Relaxed structures from a DFT study of these cases:
- bulk polar (Pca21) Hf0.5Zr0.5O2; ordered alloy, stress-free
- bulk CsCl-type RuAl; stress-free
- a shorted capacitor of polar (Pca21) Hf0.5Zr0.5O2 (001) between RuAl(110) electrodes; 8 cation planes thick, ordered alloy, CsCl-type RuAl strained to fit the film, abrupt single-domain model

They can include metastable forms, forms that only their symmetry keeps from distorting, and reference structures, such as a clean host or a free molecule. Many lattices were held, and may come from another functional. Learned potentials proposed many of the starting structures, and made any amorphous part.

A periodic stack of film and electrode (30 Al, 24 Hf, 93 O, 30 Ru and 24 Zr atoms), relaxed in r2SCAN+rVV10 with its third lattice vector free:
201
Lattice="5.2453 0 0 0.0046 15.1053 0 -1.2285 -1.594 30.8184" pbc="T T T"
Zr 2.501 7.67 0.014
Zr 2.456 12.608 0.013
Hf 5.007 15.01 0.121
O 0.764 1.584 0.715
O 3.509 6.023 0.71
O 0.817 6.635 0.69
O 3.397 10.973 0.662
O 0.741 11.634 0.727
O 3.363 0.947 0.765
O 4.075 3.55 1.183
O 1.437 4.021 1.16
O 4.053 8.636 1.232
O 1.369 14.034 1.168
O 1.394 9.011 1.286
O 4.01 13.586 1.287
Zr 2.776 -0.086 2.532
Hf 0.193 2.596 2.475
Zr 2.846 4.973 2.464
Hf 0.2 7.629 2.504
Zr 2.813 9.98 2.533
Hf 0.18 12.65 2.529
O 4.568 0.904 3.211
O 1.929 1.616 3.219
O 4.588 5.95 3.241
O 1.954 6.656 3.203
O 4.579 10.969 3.237
O 1.958 11.699 3.192
O 3.876 3.582 3.736
O 1.238 3.974 3.732
O 1.221 14.036 3.75
O 3.883 8.603 3.767
O 1.235 8.996 3.792
O 3.869 13.652 3.786
Hf -0.159 -0.097 5.038
Zr 2.476 2.602 5.027
Hf -0.137 4.929 5.023
Zr 2.478 7.622 5.053
Hf -0.149 9.957 5.056
Zr 2.477 12.654 5.054
O 3.331 0.877 5.711
O 0.705 1.603 5.74
O 3.35 5.91 5.731
O 3.324 10.926 5.709
O 0.696 11.675 5.724
O 0.721 6.62 5.766
O 4.055 3.566 6.289
O 1.411 3.965 6.29
O 4.049 8.586 6.308
O 1.405 8.996 6.321
O 4.048 13.633 6.307
O 1.402 14.039 6.284
Zr 2.807 -0.1 7.568
Hf 0.188 2.596 7.551
Zr 2.812 4.95 7.563
Hf 0.199 7.643 7.579
Zr 2.821 9.983 7.588
Hf 0.194 12.665 7.567
O 1.949 1.632 8.241
O 4.611 10.937 8.225
O 1.979 11.723 8.196
O 4.578 0.899 8.25
O 4.578 5.943 8.294
O 1.95 6.652 8.281
O 3.877 3.576 8.829
O 1.236 3.968 8.831
O 3.899 8.593 8.835
O 3.887 13.631 8.831
O 1.249 14.052 8.811
O 1.248 9.005 8.86
Hf -0.158 -0.122 10.073
Zr 2.47 2.584 10.085
Hf -0.138 4.933 10.082
Zr 2.489 7.659 10.115
Hf -0.154 9.984 10.115
Zr 2.46 12.645 10.108
O 3.274 10.872 10.649
O 3.318 0.861 10.724
O 0.643 11.747 10.662
O 0.682 1.605 10.794
O 3.369 5.928 10.825
O 0.74 6.605 10.851
O 1.357 14.065 11.328
O 4.061 3.572 11.362
O 1.412 3.963 11.378
O 4.037 8.572 11.363
O 1.411 9.008 11.396
O 4.035 13.631 11.367
Zr 2.784 -0.115 12.564
Hf 0.197 2.579 12.615
Zr 2.829 4.944 12.599
Hf 0.214 7.665 12.606
Hf 0.208 12.666 12.63
Zr 2.854 10.053 12.651
O 2.093 11.897 12.944
O -0.49 10.797 12.966
O 1.992 1.677 13.233
O 4.517 0.912 13.314
O 1.959 6.644 13.379
O 4.562 5.987 13.483
O 3.928 3.574 13.885
O 1.291 4.017 13.937
O 3.987 8.549 13.874
O 1.278 9.003 13.924
O 3.863 13.662 13.891
O 1.275 14.147 13.857
O 3.118 10.708 15.018
Hf -0.214 -0.155 15.095
Zr 2.398 2.558 15.121
Hf -0.172 4.874 15.138
Zr 2.525 7.744 15.092
Hf -0.178 10.074 15.077
O 0.443 11.979 15.087
Zr 2.419 12.627 15.088
O 0.668 1.616 15.558
O 1.201 6.315 16.054
O 3.536 1.148 16.217
O 3.754 3.751 16.335
O 3.856 6.259 16.276
O 3.953 8.688 16.371
O 1.28 8.885 16.449
O 1.251 14.181 16.358
O 1.154 3.8 16.538
O 3.941 13.699 16.483
O 2.069 11.859 17.105
Hf -0.28 2.418 17.417
Hf 0.03 7.456 17.384
O -0.532 10.855 17.374
Zr 2.469 5.126 17.454
Zr 2.836 10.036 17.493
Hf 0.261 12.678 17.496
Zr 2.623 -0.189 17.73
O 1.324 1.403 18.174
Ru 1.208 6.18 19.599
Ru -0.416 3.917 19.688
Ru -0.506 11.227 19.725
Ru 3.237 1.187 19.795
Ru 2.962 8.772 19.779
Al 0.53 1.227 19.885
Al 3.835 6.336 19.916
Ru 1.408 13.726 19.894
Al 2.252 3.725 19.991
Al 0.366 8.738 20.007
Al 4.057 13.724 20.009
Al 2.101 11.245 20.067
Ru -0.36 -0.016 21.896
Al 2.265 -0.015 21.918
Ru 1.341 2.481 21.901
Al 3.993 2.533 21.872
Al 0.434 4.993 21.938
Al 2.11 7.464 21.907
Al 3.901 10.01 21.91
Al 0.415 12.467 21.943
Ru 3.051 5.023 21.951
Ru -0.496 7.484 21.997
Ru 1.263 9.979 22.003
Ru 3.087 12.497 21.969
Ru 3.107 1.232 23.936
Ru 1.368 13.779 23.934
Al 0.486 1.217 23.977
Ru -0.422 3.72 23.993
Al 2.201 3.749 23.997
Ru 1.273 6.236 24.003
Ru 3.052 8.73 23.977
Al 2.191 11.234 24.03
Ru -0.428 11.261 24.021
Al 3.992 13.818 23.952
Al 3.897 6.203 24.067
Al 0.427 8.742 24.079
Ru -0.404 -0.051 25.996
Al 2.213 -0.034 26.016
Al 3.935 2.436 26.013
Al 2.167 7.483 26.003
Ru 3.125 12.543 26.034
Al 0.513 12.571 26.018
Ru 1.337 2.477 26.055
Al 0.413 4.985 26.079
Ru 3.009 4.957 26.13
Ru -0.485 7.471 26.141
Ru 1.338 10.023 26.121
Al 3.953 9.99 26.067
Al 3.869 -1.153 27.911
Al 0.521 1.098 27.921
Ru -0.565 3.666 28.105
Al 3.987 6.06 28.146
Ru 1.294 6.339 28.134
Ru 2.907 8.785 28.109
Ru -0.176 11.242 28.112
Al 2.462 11.31 28.104
Ru 1.33 -1.372 28.153
Ru 3.1 1.291 28.163
Al 2.024 3.784 28.184
Al 0.251 8.789 28.164
O -0.414 13.165 29.251
O -0.309 1.837 29.424
O 2.983 6.941 29.424
O 2.21 2.59 29.622
O 0.337 7.654 29.636
O 2.331 12.409 29.64
Hf 3.93 3.356 30.74
Zr 1.288 1.028 30.775
Hf 3.908 8.356 30.811

A periodic stack of film and electrode (30 Al, 24 Hf, 93 O, 30 Ru and 24 Zr atoms), relaxed in r2SCAN+rVV10 with its third lattice vector free:
201
Lattice="5.2453 0 0 0.0046 15.1053 0 -0.645 1.3855 30.8116" pbc="T T T"
Hf 5.05 5.168 0.019
Zr 2.454 7.736 0.021
Zr 2.578 12.706 0.039
Hf 5.06 10.057 0.177
O 3.474 0.924 0.632
O 0.792 1.63 0.726
O 3.369 6.085 0.723
O 0.798 11.75 0.745
O 0.762 6.732 0.798
O 3.404 11.073 0.842
O 4.037 3.639 1.091
O 1.392 4.08 1.059
O 4.104 13.674 1.15
O 1.396 9.109 1.234
O 1.473 14.135 1.224
O 4.035 8.643 1.345
Hf 0.184 2.691 2.434
Zr 2.768 5.026 2.473
Hf 0.224 12.737 2.51
Zr 2.849 15.122 2.493
Hf 0.191 7.703 2.589
Zr 2.819 10.048 2.604
O 4.597 1.014 3.2
O 1.957 1.719 3.154
O 4.551 6.008 3.216
O 4.607 11.039 3.248
O 1.959 11.776 3.23
O 1.949 6.715 3.25
O 3.859 3.66 3.7
O 1.212 4.049 3.698
O 3.899 13.732 3.724
O 1.258 14.135 3.747
O 3.893 8.676 3.841
O 1.25 9.08 3.804
Zr 2.479 2.669 5.012
Hf 5.09 5.008 5.02
Zr 2.492 12.752 5.046
Hf 5.119 15.089 5.02
Zr 2.477 7.693 5.099
Hf 5.103 10.048 5.089
O 3.34 0.958 5.68
O 0.723 1.683 5.727
O 3.344 5.974 5.729
O 0.691 6.709 5.745
O 3.334 11.012 5.713
O 0.715 11.766 5.73
O 4.052 3.631 6.275
O 1.41 4.051 6.273
O 4.044 8.669 6.344
O 1.399 9.077 6.329
O 4.064 13.722 6.272
O 1.415 14.129 6.273
Hf 0.203 2.693 7.555
Zr 2.818 5.02 7.58
Hf 0.191 7.71 7.6
Zr 2.82 10.052 7.601
Hf 0.198 12.749 7.554
Zr 2.817 15.106 7.555
O 4.593 0.989 8.23
O 1.967 6.745 8.234
O 4.604 11.026 8.233
O 1.978 11.8 8.19
O 1.954 1.718 8.251
O 4.587 5.996 8.273
O 3.895 3.641 8.837
O 1.246 4.058 8.844
O 3.894 13.728 8.796
O 1.253 14.134 8.78
O 3.897 8.665 8.858
O 1.251 9.085 8.853
Zr 2.475 2.7 10.118
Hf -0.155 5.015 10.118
Zr 2.465 7.709 10.132
Hf -0.162 10.033 10.113
Zr 2.492 12.722 10.068
Hf -0.12 15.089 10.052
O 3.357 0.973 10.724
O 3.299 10.973 10.693
O 0.665 11.793 10.669
O 0.728 1.673 10.843
O 3.317 5.961 10.77
O 0.682 6.737 10.768
O 4.065 13.739 11.31
O 1.417 14.126 11.27
O 4.049 3.634 11.402
O 1.398 4.066 11.406
O 4.012 8.653 11.387
O 1.376 9.095 11.384
Hf 0.192 12.712 12.536
Zr 2.793 15.124 12.535
Hf 0.188 7.733 12.643
Hf 0.231 2.704 12.661
Zr 2.838 5.046 12.67
Zr 2.827 10.041 12.666
O 2.025 11.864 13.039
O 4.637 10.963 13.14
O 1.981 6.785 13.232
O 2.007 1.751 13.308
O 4.634 5.963 13.293
O 4.551 1.027 13.375
O 1.247 14.158 13.74
O 3.874 13.74 13.81
O 3.931 8.626 13.93
O 1.238 9.102 13.926
O 3.951 3.625 13.968
O 1.295 4.071 13.997
Zr 2.446 12.695 14.993
Hf -0.155 14.986 15.04
Zr 2.508 2.759 15.212
Hf -0.207 5.045 15.216
Zr 2.432 7.729 15.165
Hf -0.207 10.052 15.191
O 3.108 10.83 15.367
O 0.545 11.91 15.367
O 3.252 5.951 15.692
O 1.014 1.463 15.75
O 0.671 6.731 15.795
O 1.352 14.064 16.182
O 3.777 1.196 16.258
O 3.948 13.737 16.35
O 3.869 8.58 16.495
O 1.291 9.101 16.473
O 3.93 3.724 16.585
O 1.249 3.95 16.562
Hf 0.039 2.373 17.348
O 4.739 10.787 17.418
Hf 0.195 12.705 17.419
Zr 2.781 10.207 17.51
Hf 0.108 7.738 17.628
Zr 2.61 15.023 17.572
O 2.127 12.107 17.66
Zr 2.661 5.083 17.802
O 1.922 6.961 18.25
O 1.89 1.791 18.269
O 4.64 5.829 18.252
O 0.659 14.509 18.476
Al 3.011 1.914 19.81
Al -0.297 4.609 19.846
Ru 0.457 9.554 19.832
Ru 2.201 11.912 19.843
Ru 4.007 14.615 19.758
Ru 0.325 2.203 19.917
Ru 3.931 7.008 19.948
Al 1.379 7.108 20.083
Al 1.432 14.38 20.123
Ru 2.309 4.444 20.194
Al 3.091 9.513 20.228
Al 4.797 12.041 20.211
Ru 3.878 3.285 21.927
Ru 2.186 15.858 21.938
Ru 0.443 5.783 21.98
Al -0.41 8.309 22.03
Al 1.301 10.775 22.036
Al 3.1 13.33 21.981
Al -0.439 15.86 21.987
Al 1.211 3.221 22.146
Al 3.083 5.856 22.148
Ru 2.201 8.273 22.094
Ru 3.924 10.816 22.14
Ru 0.481 13.311 22.114
Ru 0.402 1.986 24.119
Al 3.038 2.009 24.056
Al -0.452 4.508 24.09
Ru 2.17 4.513 24.136
Al 1.326 7.018 24.14
Ru 3.973 7.027 24.141
Ru 0.455 9.552 24.129
Al -0.436 12.064 24.146
Ru 2.196 12.07 24.099
Al 1.342 14.643 24.082
Ru 3.946 14.591 24.064
Al 3.071 9.517 24.154
Ru 0.447 13.342 26.135
Al -0.474 15.818 26.146
Al 1.292 3.241 26.201
Ru 3.94 3.249 26.172
Ru 0.463 5.745 26.201
Al 3.087 5.777 26.156
Al -0.399 8.27 26.166
Ru 2.203 8.285 26.216
Al 1.333 10.833 26.164
Ru 3.94 10.804 26.193
Al 3.049 13.349 26.167
Ru 2.178 15.861 26.151
Al -0.565 12.253 28.04
Al 1.407 14.496 28.054
Al 2.932 2.046 28.184
Al -0.365 4.45 28.247
Al 3.267 9.439 28.196
Ru 0.294 1.955 28.263
Ru 2.255 4.534 28.322
Ru 4.029 6.934 28.294
Al 1.393 6.97 28.276
Ru 0.589 9.419 28.257
Ru 2.133 11.977 28.306
Ru 3.868 14.755 28.349
O 0.346 11.336 29.34
O 0.469 15.119 29.525
O 3.029 10.507 29.7
Zr 1.856 3.955 30.782
Hf 4.588 16.437 30.789
